Simulation summary

| Crystal | Functional | Nb-Br distance (reacting bond in the first reactant) [Å] | Nb-Br Mayer bond order (reacting bond in the first reactant) | Hirshfeld charge on the Nb in the first reactant [e] | Si-H distance (reacting bond in the second reactant) [Å] | Si-H Mayer bond order (reacting bond in the second reactant) | Hirshfeld charge on the Si in the second reactant [e] |
|---|---|---|---|---|---|---|---|
| vapor-phase conversion of NbBr₅ and SiH(CH₃)₃ into NbHBr₄ and SiBr(CH₃)₃ by exchange of ligands | ωB97X-D3(BJ) | 2.45 | 1.16 | 0.61 | 1.49 | 0.94 | 0.36 |